amorphous multicomponent oxide with In, Ga and Zn cations in a mole ratio of 3:2:1, O atom (bonded to 2 In and 1 Ga; 2.84 Å from the defect) at an O vacancy holding two H (charge 0; as two H on metals; the missing O was bonded to 2 In and 1 Ga; nearest metals Ga at 2.0 Å, In at 2.0 Å, In at 2.2 Å, Ga at 3.2 Å and Ga at 3.4 Å) / r2SCAN meta-GGA (remark: such values missed their lab check; a learned potential made the glass) / quadrupole coupling C_Q of ¹⁷O: 4.69 MHz / field-gradient asymmetry η: 0.12
amorphous multicomponent oxide with In, Ga and Zn cations in a mole ratio of 5:1:3, O atom (bonded to 3 In and 1 Zn; 3.83 Å from the defect) at interstitial H (charge +1; as a hydroxyl; nearest metals Zn at 2.4 Å, Zn at 2.5 Å, Zn at 2.5 Å, In at 2.6 Å and In at 2.7 Å) / LAK on r2SCAN geometries (remark: such values missed their lab check; a learned potential made the glass; the structure isn't a minimum in HSE06; includes a lasting rearrangement of the glass) / quadrupole coupling C_Q of ¹⁷O: 1.07 MHz
amorphous multicomponent oxide with In, Ga and Zn cations in a mole ratio of 1:4:1, O atom (bonded to 1 In and 2 Ga; 2.55 Å from the defect) at an O vacancy holding one H (charge -1; as H on metal; the missing O was bonded to 3 Ga; nearest metals Ga at 1.7 Å, Ga at 1.7 Å, Ga at 1.7 Å, Ga at 3.5 Å and Ga at 3.7 Å) / HSE06 on r2SCAN geometries (remark: such values missed their lab check; a learned potential made the glass; metals trap two of the electrons, and in HSE06 such forms are almost never as stable as charge +1) / quadrupole coupling C_Q of ¹⁷O: 6.67 MHz
amorphous In-Zn oxide (In:Zn = 1:5), O atom (bonded to 4 Zn; 2.39 Å from the defect) at interstitial H (charge -1; as H on metal; nearest metals Zn at 1.7 Å, Zn at 1.8 Å, Zn at 2.2 Å, Zn at 2.7 Å and Zn at 2.7 Å) / LAK on r2SCAN geometries (remark: such values missed their lab check; a learned potential made the glass; usually not the lowest form at this charge) / quadrupole coupling C_Q of ¹⁷O: -1.50 MHz
amorphous oxide of Ga and Zn in the atomic ratio 1:2, O atom (bonded to 2 Ga and 1 Zn; 3.40 Å from the defect) at an O vacancy (charge +2; the missing O was bonded to 1 Ga and 3 Zn; nearest metals Zn at 2.5 Å, Zn at 2.7 Å, Zn at 2.8 Å, Zn at 2.9 Å and Ga at 3.0 Å) / HSE06 on r2SCAN geometries (remark: such values missed their lab check; a learned potential made the glass; includes a lasting rearrangement of the glass) / quadrupole coupling C_Q of ¹⁷O: 4.73 MHz
amorphous oxide of In and Zn in the atomic ratio 2:1, O atom (bonded to 2 In and 2 Zn; 3.35 Å from the defect) at interstitial H (charge -1; as H on metal; nearest metals Zn at 1.7 Å, In at 2.1 Å, In at 3.0 Å, Zn at 3.3 Å and In at 3.9 Å) / LAK on r2SCAN geometries (remark: such values missed their lab check; a learned potential made the glass; usually not the lowest form at this charge) / quadrupole coupling C_Q of ¹⁷O: 2.56 MHz
amorphous In-Ga-Zn oxide (In:Ga:Zn = 2:1:1), O atom (bonded to 1 In, 1 Ga and 1 Zn; to 1 In, 2 Ga and 1 Zn without the defect; 2.32 Å from the defect) at an O vacancy with one H 2.2 Å away (charge -1; as H on metal; the missing O was bonded to 1 In and 2 Ga; the metals nearest to the vacant site are Ga at 1.0 Å, Ga at 1.8 Å, In at 2.7 Å, In at 3.0 Å and Zn at 3.4 Å) / HSE06 on r2SCAN geometries (remark: such values missed their lab check; a learned potential made the glass; metals trap two of the electrons, and in HSE06 such forms are almost never as stable as charge +1) / quadrupole coupling C_Q of ¹⁷O: 3.49 MHz
amorphous multicomponent oxide with In, Ga and Zn cations in a mole ratio of 4:1:1, O atom (bonded to 2 In and 2 Zn; 3.84 Å from the defect) at an O vacancy with one H 2.5 Å away (charge -1; as H on metal; the missing O was bonded to 4 In; the metals nearest to the vacant site are In at 1.9 Å, In at 2.0 Å, In at 2.0 Å, In at 2.4 Å and In at 3.7 Å) / LAK on r2SCAN geometries (remark: such values missed their lab check; a learned potential made the glass; the structure isn't a minimum in HSE06; it may ionize in a larger cell; metals trap two of the electrons, and in HSE06 such forms are almost never as stable as charge +1; includes a lasting rearrangement of the glass) / quadrupole coupling C_Q of ¹⁷O: 2.06 MHz
amorphous In-Ga-Zn oxide (In:Ga:Zn = 10:1:1), O atom (bonded to 4 In at 2.11 to 2.25 Å), defect-free, quenched sample 7 / HSE06 on r2SCAN geometries (remark: such values missed their lab check; a learned potential made the glass) / quadrupole coupling C_Q of ¹⁷O: 2.84 MHz
a-InGaZnO4 model prepared by cooling at 270 K/ps, O atom (bonded to 3 In and 1 Ga; 3.32 Å from the defect) at an O vacancy (charge +2; the missing O was bonded to 1 In, 1 Ga and 1 Zn; nearest metals Zn at 1.9 Å, In at 2.2 Å, Zn at 2.5 Å, Ga at 3.1 Å and Zn at 3.4 Å) / LAK on r2SCAN geometries (remark: such values missed their lab check; a learned potential made the glass; includes a lasting rearrangement of the glass) / quadrupole coupling C_Q of ¹⁷O: 2.00 MHz
amorphous In-Ga oxide (In:Ga = 1:5), O atom (bonded to 3 Ga; 3.72 Å from the defect) at an O vacancy holding one H (charge +1; as H on metal; the missing O was bonded to 3 Ga; nearest metals Ga at 1.9 Å, Ga at 2.1 Å, Ga at 2.4 Å, Ga at 3.4 Å and Ga at 3.6 Å) / LAK on r2SCAN geometries (remark: such values missed their lab check; a learned potential made the glass; includes a lasting rearrangement of the glass) / quadrupole coupling C_Q of ¹⁷O: 6.72 MHz
amorphous oxide of In and Zn in the atomic ratio 1:1, O atom (bonded to 1 In and 2 Zn; 3.26 Å from the defect) at an O vacancy with one H 4.1 Å away (charge -1; as H on metal; the missing O was bonded to 2 In and 2 Zn; the metals nearest to the vacant site are Zn at 1.6 Å, In at 1.8 Å, In at 2.5 Å, In at 3.1 Å and Zn at 3.3 Å) / r2SCAN meta-GGA (remark: such values missed their lab check; a learned potential made the glass; metals trap two of the electrons, and in HSE06 such forms are almost never as stable as charge +1) / quadrupole coupling C_Q of ¹⁷O: 4.88 MHz / field-gradient asymmetry η: 0.11
amorphous In-Ga oxide (In:Ga = 1:2), O atom (bonded to 2 In and 1 Ga; to 2 In and 2 Ga without the defect; 3.14 Å from the defect) at interstitial H (charge -1; as H on metal; nearest metals Ga at 1.6 Å, In at 1.9 Å, Ga at 2.9 Å, Ga at 3.3 Å and In at 3.6 Å) / r2SCAN meta-GGA (remark: such values missed their lab check; a learned potential made the glass; usually not the lowest form at this charge) / quadrupole coupling C_Q of ¹⁷O: 5.05 MHz / field-gradient asymmetry η: 0.31
amorphous oxide of In and Ga in the atomic ratio 2:1, O atom (bonded to 4 In at 2.15 to 2.32 Å), non-defective cell, melt-quench realization 4 / HSE06 on r2SCAN geometries (remark: such values missed their lab check; a learned potential made the glass) / quadrupole coupling C_Q of ¹⁷O: -1.79 MHz
amorphous oxide of In and Zn in the atomic ratio 1:2, O atom (neighbours Zn at 1.95 Å (which has 5 O), Zn at 1.95 Å (4 O), Zn at 2.01 Å (5 O), In at 2.11 Å (5 O); 3.52 Å from the defect) at an O vacancy holding one H (charge +1; as H on metal; the missing O was bonded to 1 In and 3 Zn; nearest metals Zn at 1.7 Å, Zn at 2.0 Å, Zn at 2.3 Å, In at 2.8 Å and In at 3.1 Å) / LAK on r2SCAN geometries (remark: such values missed their lab check; a learned potential made the glass; includes a lasting rearrangement of the glass) / quadrupole coupling C_Q of ¹⁷O: -2.21 MHz / field-gradient asymmetry η: 0.81
amorphous In-Ga oxide (In:Ga = 1:1), O atom (bonded to 1 In and 2 Ga; 3.12 Å from the defect) at an O vacancy (charge 0; the missing O was bonded to 2 In and 2 Ga; nearest metals In at 2.0 Å, Ga at 2.0 Å, Ga at 2.4 Å, In at 2.9 Å and In at 3.4 Å) / r2SCAN meta-GGA (remark: such values missed their lab check; a learned potential made the glass) / quadrupole coupling C_Q of ¹⁷O: 5.97 MHz / field-gradient asymmetry η: 0.74
amorphous oxide of In and Ga in the atomic ratio 3:1, O atom (bonded to 3 In; to 4 In without the defect; 3.06 Å from the defect) at interstitial H (charge -1; as a hydroxyl; nearest metals In at 2.6 Å, In at 2.6 Å, In at 2.7 Å, In at 2.7 Å and In at 3.1 Å) / HSE06 on r2SCAN geometries (remark: such values missed their lab check; a learned potential made the glass; metals trap two of the electrons, and in HSE06 such forms are almost never as stable as charge +1; includes a lasting rearrangement of the glass) / quadrupole coupling C_Q of ¹⁷O: 5.49 MHz
amorphous multicomponent oxide with In, Ga and Zn cations in a mole ratio of 1:3:6, O atom (bonded to 1 In, 1 Ga and 2 Zn at 1.86 to 2.18 Å), non-defective cell, melt-quench realization 7 / r2SCAN meta-GGA (remark: such values missed their lab check; a learned potential made the glass) / quadrupole coupling C_Q of ¹⁷O: 2.69 MHz / field-gradient asymmetry η: 0.81
amorphous oxide of Ga and Zn in the atomic ratio 1:1, O atom (bonded to 2 Ga and 1 Zn; 3.16 Å from the defect) at an O vacancy with one H 2.5 Å away (charge -1; as H on metal; the missing O was bonded to 1 Ga and 2 Zn; the metals nearest to the vacant site are Ga at 1.6 Å, Zn at 1.7 Å, Zn at 2.2 Å, Ga at 2.9 Å and Ga at 3.3 Å) / LAK on r2SCAN geometries (remark: such values missed their lab check; a learned potential made the glass; metals trap two of the electrons) / quadrupole coupling C_Q of ¹⁷O: 4.62 MHz
amorphous oxide of Ga and Zn in the atomic ratio 2:1, O atom (bonded to 3 Ga and 1 Zn; to 2 Ga and 1 Zn without the defect; 3.48 Å from the defect) at an O vacancy holding one H (charge -1; as H on metal; the missing O was bonded to 3 Ga; nearest metals Ga at 1.7 Å, Ga at 1.8 Å, Ga at 2.2 Å, Zn at 2.9 Å and Ga at 3.1 Å) / LAK on r2SCAN geometries (remark: such values missed their lab check; a learned potential made the glass; metals trap two of the electrons) / quadrupole coupling C_Q of ¹⁷O: 2.64 MHz
amorphous multicomponent oxide with In, Ga and Zn cations in a mole ratio of 5:1:6, O atom (bonded to 1 In, 1 Ga and 1 Zn; to 2 In, 1 Ga and 1 Zn without the defect; 1.80 Å from the defect) at interstitial H (charge -1; as a hydroxyl; nearest metals Ga at 2.4 Å, In at 2.5 Å, Ga at 2.5 Å, Zn at 2.6 Å and Zn at 2.6 Å) / LAK on r2SCAN geometries (remark: such values missed their lab check; a learned potential made the glass; it may ionize in a larger cell; metals trap two of the electrons, and in HSE06 such forms are almost never as stable as charge +1; includes a lasting rearrangement of the glass) / quadrupole coupling C_Q of ¹⁷O: 3.19 MHz
amorphous In-Zn oxide (In:Zn = 1:3), O atom (bonded to 4 Zn; 2.47 Å from the defect) at an O vacancy holding one H (charge -1; as H on metal; the missing O was bonded to 2 In and 1 Zn; nearest metals Zn at 1.9 Å, In at 2.1 Å, In at 2.2 Å, Zn at 2.6 Å and Zn at 2.9 Å) / HSE06 on r2SCAN geometries (remark: such values missed their lab check; a learned potential made the glass; it may ionize in a larger cell; metals trap two of the electrons, and in HSE06 such forms are almost never as stable as charge +1; the sign means little, as η is near 1) / quadrupole coupling C_Q of ¹⁷O: 2.57 MHz
amorphous Ga-Zn oxide (Ga:Zn = 5:1), O atom (bonded to 2 Ga and 1 Zn at 1.83 to 1.95 Å), defect-free, quenched sample 7 / r2SCAN meta-GGA (remark: such values missed their lab check; a learned potential made the glass) / quadrupole coupling C_Q of ¹⁷O: 5.17 MHz / field-gradient asymmetry η: 0.23
amorphous In-Ga-Zn oxide (In:Ga:Zn = 2:1:2), O atom (bonded to 2 In and 1 Zn; 3.51 Å from the defect) at interstitial H (charge +1; as a hydroxyl; nearest metals Zn at 2.5 Å, Ga at 2.5 Å, Zn at 2.5 Å, In at 2.7 Å and In at 2.7 Å) / LAK on r2SCAN geometries (remark: such values missed their lab check; a learned potential made the glass; includes a lasting rearrangement of the glass) / quadrupole coupling C_Q of ¹⁷O: 3.41 MHz
amorphous Ga2O3, O atom (bonded to 3 Ga; 2.32 Å from the defect) at an O vacancy holding one H (charge -1; as H on metal; the missing O was bonded to 3 Ga; nearest metals Ga at 1.7 Å, Ga at 1.7 Å, Ga at 2.0 Å, Ga at 3.3 Å and Ga at 3.3 Å) / HSE06 on r2SCAN geometries (remark: such values missed their lab check; a learned potential made the glass; metals trap two of the electrons) / quadrupole coupling C_Q of ¹⁷O: 6.63 MHz
amorphous multicomponent oxide with In, Ga and Zn cations in a mole ratio of 1:3:2, O atom (bonded to 3 Ga; 3.16 Å from the defect) at an O vacancy with one H 2.2 Å away (charge -1; as H on metal; the missing O was bonded to 3 Ga; the metals nearest to the vacant site are Ga at 1.6 Å, Ga at 1.6 Å, Ga at 2.5 Å, Ga at 3.2 Å and Ga at 3.3 Å) / r2SCAN meta-GGA (remark: such values missed their lab check; a learned potential made the glass; metals trap two of the electrons, and in HSE06 such forms are almost never as stable as charge +1) / quadrupole coupling C_Q of ¹⁷O: 4.59 MHz / field-gradient asymmetry η: 0.60
amorphous oxide of In and Zn in the atomic ratio 5:1, O atom (bonded to 3 In at 2.00 to 2.12 Å), non-defective cell, melt-quench realization 6 / r2SCAN meta-GGA (remark: such values missed their lab check; a learned potential made the glass) / quadrupole coupling C_Q of ¹⁷O: 3.66 MHz / field-gradient asymmetry η: 0.54
amorphous In-Ga-Zn oxide (In:Ga:Zn = 1:2:1), O atom (bonded to 2 In and 1 Ga; 3.50 Å from the defect) at interstitial H (charge +1; as a hydroxyl; nearest metals Ga at 2.5 Å, Ga at 2.5 Å, Zn at 2.9 Å, In at 3.0 Å and In at 4.0 Å) / HSE06 on r2SCAN geometries (remark: such values missed their lab check; a learned potential made the glass; includes a lasting rearrangement of the glass) / quadrupole coupling C_Q of ¹⁷O: 5.92 MHz
amorphous multicomponent oxide with In, Ga and Zn cations in a mole ratio of 1:1:2, O atom (bonded to 2 In, 1 Ga and 1 Zn; 3.20 Å from the defect) at an O vacancy with one H 4.3 Å away (charge -1; as H on metal; the missing O was bonded to 2 In and 2 Zn; the metals nearest to the vacant site are In at 1.7 Å, Zn at 1.9 Å, Zn at 2.0 Å, Zn at 2.6 Å and Zn at 3.3 Å) / LAK on r2SCAN geometries (remark: such values missed their lab check; a learned potential made the glass; it may ionize in a larger cell; metals trap two of the electrons, and in HSE06 such forms are almost never as stable as charge +1; includes a lasting rearrangement of the glass) / quadrupole coupling C_Q of ¹⁷O: 2.09 MHz